Simulation summary

Formula & Space group & Method & 450 nm reflectance [%] & 550 nm reflectance [%] & 633 nm reflectance [%] & 650 nm reflectance [%] \\
\hline
hexagonal Pr$_{7}$Ni$_{3}$ & P6$_{3}$mc & DFT (r2SCAN) & 60 & 62 & 60 & 59 \\